Compound & Symmetry & System & Theory & Remark & Result \\
\hline
orthorhombic Si$_{2}$CN$_{4}$ & Aea2 & gadolinium incorporated on the carbon sublattice (GdC), μ_Gd − μ_Gd(elemental) = -4.99 eV, μ_C − μ_C(elemental) = 0 eV & r2SCAN with HSE06 band edges & the host itself is unstable; the chemical potentials are unsure; not converged with the cell's size; the guest's 4f shell is frozen; not checked against measurements & ΔE$_{f}$(q = +2) with the Fermi energy at the VBM 2.16 eV; ΔE$_{f}$(q = +1) with the Fermi energy at the VBM 3.82 eV; ΔE$_{f}$(q = 0) with the Fermi energy at the VBM 5.60 eV; ΔE$_{f}$(q = -1) with the Fermi energy at the VBM 8.37 eV \\
wurtzite CdS & P63mc & Be on Cd's site, in the growth that favours it most, with chemical potentials relative to the elements of -0.9 eV for Be and 0 eV for Cd & r2SCAN+rVV10 with HSE06 band edges & not checked against measurements & ΔE$_{f}$(q = +2) with the Fermi energy at the VBM 0.91 eV; ΔE$_{f}$(q = 0) with the Fermi energy at the VBM 0.50 eV; midgap formation energy 0.50 eV \\
rhombohedral YOF & - & selenium incorporated on the fluorine sublattice (SeF), under the most favourable growth conditions for the dopant, Δμ_Se = 0 eV and Δμ_F = -4.08 eV relative to the elemental phases & r2SCAN with HSE06 band edges & an unsure finite-size correction; not checked against measurements & ΔE$_{f}$(q = +5) with the Fermi energy at the VBM -5.19 eV; ΔE$_{f}$(q = +4) with the Fermi energy at the VBM -3.06 eV; ΔE$_{f}$(q = +3) with the Fermi energy at the VBM -1.65 eV \\
cubic BN & F$\bar{4}$3m & palladium interstitial (Pd$_\text{i}$), under the most favourable growth conditions for the dopant, Δμ_Pd = 0 eV relative to the elemental phase & r2SCAN with HSE06 band edges & a lower state may be missing; an unsure finite-size correction; not checked against measurements & ΔE$_{f}$(q = +3) with the Fermi energy at the VBM 13.07 eV; ΔE$_{f}$(q = +2) with the Fermi energy at the VBM 13.80 eV \\